Ta in the fcc-Cu Σ9(111)/(-1-15)[1-10] asymmetric tilt GB, solute on the Cu site 1.0 Å away from the interface plane, boundary area of 1.00 nm² per solute atom
functional: r²SCAN
remark: this method missed its lab check
segregation energy from a substitutional site in bulk Cu (negative if bound): -0.38 eV